DFT-r2SCAN run on ZnO (space group P63mc, no. 186), Cd_Zn at a c-type screw threading dislocation, Burgers vector [0001], line along [0001], lowest core structure found, one defect per 10.4 Å of line finished: distance from Cd to its nearest atom (at the core, charge 0) = 2.29 Å, Löwdin charge of Cd (at the core, charge 0) = 1.44 e, distance of its best site from the core's centre (charge 0) = 1.8 Å, excess Voronoi volume of its best site in the clean core (charge 0) = 7.7 %